Calculated properties

With r2SCAN+rVV10 on rescaled PBEsol geometries, we obtain for a foreign Ru atom on the (100) crystal face of copper [Fm-3m, No. 225] (Ru adatom at the step of unreconstructed vicinal (9 -1 1), 11.4 Å wide terraces, one Ru every 7.6 Å along the [011] step direction) (remark: relaxed with another moment than this method's) a μ(Ru) of 2.0 μB.
Calculations on a foreign Ru atom on the (110) crystal face of molybdenum [Im-3m, No. 229] (Ru embedded in the topmost layer midway between steps, replacing one Mo, Ru–Ru spacing 8.1 Å parallel to the steps, which run along [1-11] between 11.5 Å terraces on non-reconstructed vicinal (5 4 -1)) with RPBE on rescaled PBEsol geometries yield a μ(Ru) of 0.0 μB.